Simulation summary

* bare Ti(0001) surface, ordered monolayer of the amine C8H19N (R-NH2 → RNH2*, R = octyl), 4.49 molecules per nm², 1 per cell: BEEF-vdW on rev-vdW-DF2 geometries (remark: not checked against measurements; r2SCAN+rVV10's magnetism here may be an artefact; without spin, though the layer may be magnetic) reaction energy per molecule relative to the uncoated surface and gas-phase molecules (negative = favorable) -1.38 eV
* gaseous RhMeF2, name: difluoro(methyl)rhodium: binary-encounter-Bethe (BEB) theory on G0W0 levels//ωB97X-D3(BJ) (remark: not checked against measurements) Maxwellian electron-impact ionization rate coefficient at T_e = 2 eV 1.5e-16 m³/s, Maxwellian electron-impact ionization rate coefficient at T_e = 3 eV 1.4e-15 m³/s, Maxwellian electron-impact ionization rate coefficient at T_e = 5 eV 1.1e-14 m³/s, Maxwellian electron-impact ionization rate coefficient at T_e = 10 eV 6.4e-14 m³/s
* amorphous Si3N4 with NH2 and NH (rearranged configuration), one impact of a neutral 25 eV He atom, incident along the normal, aimed at a point 0.1 Å from the highest Si atom, on a line that passes 0.60 Å from H 0.7 Å above the top and 0.66 Å from N at the top, slab at 0 K, depths below the host's highest atom, negative above it: r²SCAN molecular dynamics (remark: one trajectory, not a mean; a learned potential made the glass) E_kin of the slab at 0.4 fs 0.00 eV, E_kin of the slab at 2.2 fs 0.00 eV, E_kin of the slab at 4.1 fs 0.00 eV, E_kin of the slab at 6 fs 0.08 eV, E_kin of the slab at 8.2 fs 2.25 eV, E_kin of the slab at 8.8 fs 3.47 eV
* tungsten (W) (#223), point defect I_i, most stable site, I next to 9 W, host W displaced off the lattice sites, I taken from I2 gas: PBEsol on rescaled r²SCAN geometries (remark: not checked against measurements; the small cell strains the interstitial, raising its energy) solution energy without ZPE correction 11.12 eV, solution energy E_sol with r²SCAN ZPE 11.15 eV